He diffusing interstitially in iridium oxide (space group P4_2/mnm, No. 136) was studied in RPBE on rescaled r²SCAN geometries (remark: not checked against measurements), where its migration energy for three-dimensional diffusion excluding zero-point energy equals 1.49 eV and its Em for 3D diffusion (incl. r2SCAN ZPE) equals 1.52 eV.
gaseous FeOCl2 (name: dichlorooxoiron) was studied in binary-encounter-Bethe (BEB) theory on G0W0 levels//ωB97X-D3(BJ) (remark: not checked against measurements), where its total electron-impact ionization cross section at 12 eV equals 0.0326 Å², its total electron-impact ionization cross section at 15 eV equals 1.20 Å², its total electron-impact ionization cross section at 20 eV equals 3.69 Å², its total electron-impact ionization cross section at 30 eV equals 7.11 Å², its total electron-impact ionization cross section at 50 eV equals 10.2 Å² and its total electron-impact ionization cross section at 70 eV equals 11.0 Å².
a 3-atom Sn cluster on the bare, p(2×2)-reconstructed Ge(100) surface with buckled dimers (lowest heaped or upright form) was studied in r²SCAN+rVV10, where its r_min(Sn-Sn) within the cluster equals 2.81 Å, its nearest-neighbour distance to surface Ge equals 2.63 Å, its cluster charge by Bader (QTAIM) partitioning equals 0.40 e, its net Hirshfeld spin moment of the cluster equals 0.0 μ_B and its cluster adhesion energy referenced to the unrelaxed gas-phase cluster in its supported shape (positive means bound) equals 3.34 eV.
Within PBEsol, the band of the O-H stretch of hydrogen-bonded OH bonded to two Al (2 modes per cell) at the reacting site before the step O-H* + HfBr4 → O-HfBr3* + HBr on hydroxylated α-Al2O3(0001), with 15.3 bridging OH per nm² (1.4 nm² cell) (remark: not checked against measurements) is found to have a per-cell infrared absorption intensity for light polarized normal to the surface of 0.4 km/mol.
A Ga atom (bonded to 4 O; 3.73 Å from the defect) at interstitial H (charge +1; as a hydroxyl; nearest metals Ga at 2.6 Å, In at 2.7 Å, In at 2.7 Å, Ga at 3.0 Å and Zn at 3.4 Å) in amorphous InGaZnO4 was studied in r2SCAN (remark: such values missed their lab check; a learned potential made the glass; includes a lasting rearrangement of the glass), where its ⁷¹Ga QCC (C_Q) equals 20.7 MHz and its electric field gradient asymmetry parameter equals 0.36.
The etch step PF3(g) → F (on 1 Si) + PF2 (on 1 N and 1 Si) (PF3 breaking its P-F bond) on bare (0001) surface of β-Si3N4 (1.50 nm² cell) was studied in r²SCAN+rVV10 (remark: the adsorbed state is a chemically bound adduct; the path starts from an adduct; the surface is metastable, as it has a lower form), where its ΔE_ZPE of adsorption into the pre-reaction state equals 0.08 eV.
Within DLPNO-CCSD(T)/CBS//B3LYP-D4 plus ωB97M-V/SMD solvation, Al–N bond cleavage in Al(OH)2(H2O)-NHAl(OH)2(H2O) (a cluster model of AlN) by HF together with H3O⁺ in aqueous solution (3 further explicit waters, etchant at 1 mol/L, its parts already together, a path on which the metal first binds the new group) (remark: this method missed its lab check; includes the metal's uptake of water; the metal may hold too few waters; forms with a further bridge, which can be much lower, were left out) is found to have a ΔG_TS1 relative to the sum of the isolated reactants (Al–F bond making, T = 25 °C) of -42.2 kJ/mol and a G_rel of the product complex (25 °C, reference: infinitely separated reactants) of -152.0 kJ/mol.
Within ωB97M-V/SMD//B3LYP-D4, the second transition state of HF2⁻-induced Si-O bond cleavage, with NH4⁺ present, in the SiO2 cluster model Si(OSiH3)(OH)F-OSiH3 in aqueous solution (3 further explicit waters, etchant at 1 mol/L, its parts already together, associative path; at this point: H transfer) (remark: the vibrations don't confirm a saddle) is found to have a Si-O WBO (bond to leaving group) of 0.45, an IAO charge on the central Si atom of 1.96 e and an IAO charge on the leaving O of -0.92 e.